Calculated properties

Q: What does PBEsol ΔSCF on HSE06+D3(BJ) geometries give for a W atom (bonded to 5 Se at 2.47 to 2.52 Å; 2.9 Å from the defect's centre; 3.0 Å into the monolayer WSe2 from the other interface) at a Se vacancy with added 2 F (charge -1; spin moment 1 μB; 1.3 Å into the monolayer WSe2 from the interface) in a stack of amorphous HfO2 on monolayer WSe2 (remark: atoms' shifts narrowly missed their lab check; one small model of the interface; the mean of any spin-split line)?
A: The W 4f binding energy shift with respect to the same atom without the defect is -0.45 eV.